Computed values

Nd2MnReSn2 [P-4m2]; PBEsol (remark: doubtful); mean atomic volume: 23.4 Å³/atom